Crystal, Space group, Theory, Refraction index, Refractive index anisotropy (Δn), measured
scheelite-type BaMoO4, I41/a, "r²SCAN, of the electrons alone, at long wavelengths", 1.837, 0.007, -
monoclinic HgP₂PbSe₆, Pc, "r²SCAN, of the electrons alone, at long wavelengths", 2.964, 0.093, -
trigonal Cl₂LiRb, P3₁21, "r²SCAN, of the electrons alone, at long wavelengths", 1.493, 0.007, -
orthorhombic F₆MgPb₂, Aea2, "r²SCAN, of the electrons alone, at long wavelengths", 1.757, 0.049, -
rhombohedral FOY, -, "r²SCAN, of the electrons alone, at long wavelengths", 1.799, 0.064, FOY (orthorhombic): refractive index = 1.76 (at 589 nm)
Mg2V2O7, C2/m, "r²SCAN, of the electrons alone, at long wavelengths", 2.013, 0.241, -
trigonal Al₂B₂Na₂O₇, P-31c, "r²SCAN, of the electrons alone, at long wavelengths", 1.546, 0.078, -
AgLuTe2, P-4n2, "r²SCAN, of the electrons alone", 3.215, 0.065, -
tetragonal Br₃I₂Li₅, I4/mmm, "r²SCAN, of the electrons alone, at long wavelengths", 1.850, 0.022, -
rhombohedral Ca₇Mg₅O₂₄Te₄, R3, "r²SCAN, of the electrons alone, at long wavelengths", 1.848, 0.017, -
monoclinic Ca₄GeN₄, P2₁/c, "r²SCAN, of the electrons alone, at long wavelengths", 2.341, 0.078, -
orthorhombic RhSbTe, Pca2₁, "r²SCAN, of the electrons alone, at long wavelengths", 4.770, 0.016, -